DFT results

SrSc4 (space group I4/mmm, No. 139) by r2SCAN -> elastic stiffness constant C11 69.8 GPa, elastic stiffness constant C12 5.1 GPa, elastic stiffness constant C13 33.0 GPa, elastic stiffness constant C33 58.9 GPa, elastic stiffness constant C44 25.4 GPa, elastic stiffness constant C66 26.3 GPa